r²SCAN+rVV10 predicts that RbHg2AuCl8 [P-1] has an average volume per atom of 30 Å^3/atom.